First-principles data

r2SCAN, for the best-conducting or the mean polarisation run on Nb3B4 (#71) (remark: above a zero of ε1 at 1.99 eV that is too damped to count) finished: energy of the lowest plasmon for the best-conducting or the mean polarisation = 22.75 eV
r2SCAN+rVV10 run on AuPb3 (I-42m), (111) surface finished: surface energy = 0.6 J/m²
r2SCAN meta-GGA run on Sr3TiNb4O15(100) slab (#7) finished: surface energy = 1.1 J/m²
GGA-PBEsol run on Ho5Tl2Sb2 (#64), wavelength: 633, thickness: 10 finished: least plasma energy over polarisations = 1.59 eV, ratio of the second-greatest to the greatest of the three principal plasma energies = 0.94, reflectance at 633 nm = 41 %, plasmonic quality −ε1/ε2 at 633 nm = 0.00, lightness L* = 71, redness a* = 0.00
r2SCAN+rVV10 run on Sb2Te2S (#62) finished: energy of formation = -0.1 eV per atom
r2SCAN meta-GGA run on CuAl2AsSe2(001) slab (#119) finished: surface energy = 0.3 J/m²
HSE06 hybrid DFT run on Ca3AlAs3 (#62) finished: computed least direct gap = 1.32 eV, computed band gap with spin-orbit coupling = 1.23 eV
derived from AMSET without the carriers' screening of phonons (r2SCAN's bands fitted to HSE06's, with spin-orbit coupling), and from the phonons' Boltzmann equation (r2SCAN+rVV10) run on Cd4GeSe6 (#9) finished: peak figure of merit with holes at 600 K for the lattice scaled from 300 K = 0.444
r2SCAN, for the best-conducting or the mean polarisation run on TaGa2 (Cmmm) (remark: above a zero of ε1 at 1.04 eV that is too damped to count) finished: energy of the lowest plasmon for the best-conducting or the mean polarisation = 18.04 eV
HSE06+D3 run on CsSeH (R3m) finished: energy of formation = -0.8 eV per atom [experimental value: CsSeH (Pm-3m): formation enthalpy -36.7 kcal/mol (298 K)]
r2SCAN+rVV10 run on Li3AuO3 (P42/mnm) finished: bulk modulus = 85 GPa
r2SCAN+rVV10 run on Zr5Ge2Sb2 (#64) finished: density = 7.36 g/cm³, energy above competing phases = 10 meV/atom, cohesive energy = 5.77 eV/atom, states at Fermi level = 0.38 per eV per atom
r2SCAN meta-GGA run on Pr5Sn3 (I4/mcm) (remark: 4f moments left out; the magnetic order is undecided) finished: largest atomic moment = 0.33 μB, magnetisation = 0.15 T, size of the spin polarisation at Fermi level = 44 %, lead of parallel spins over the best other order = 16 meV per magnetic atom
r2SCAN meta-GGA run on Sr3Hf2O7 (#68) finished: computed band gap = 4.8 eV
a photodiode's simulation (drift-diffusion, with HSE06's gap and AMSET on r2SCAN's bands) run on GeO2 (#43) finished: bandwidth-efficiency product = 0.00 GHz
r2SCAN, Reuss's bound at 300 K run on CaFeOSe (Pnma) finished: Reuss bulk modulus at 300 K by r2SCAN = 62.4 GPa
r2SCAN+U run on spinel CoFe2O4 finished: energy of formation = -1.6 eV per atom [experimental value: formation enthalpy -1087.4 kJ/mol (298 K)]
isotropic Eliashberg theory in r2SCAN run on Zr2NiAs (P21/m) finished: superconducting temperature by isotropic Eliashberg theory = 0.1 K
HSEsol, of the electrons alone, at long wavelengths run on MgHgSe2 (#31) finished: birefringence = 0.095, refractive index = 2.523
DD-r2SCANH with spin-orbit coupling run on K2Cu2ThS4 (#12) finished: excess of the least direct gap over the band gap by DD-r2SCANH = 0.00 eV
r2SCAN meta-GGA run on Ba3Cu4Sb4 (#12) finished: net moment = 0.0 μB per atom
r2SCAN meta-GGA run on Sr3Pd2P3(130) slab (#63) finished: work function = 3.1 eV
r2SCAN meta-GGA run on PbLu2Se4(001) slab (#62) finished: surface energy = 0.5 J/m²
HSE06 hybrid DFT run on TlMn2Se4 (#10) finished: computed band gap = 0.0 eV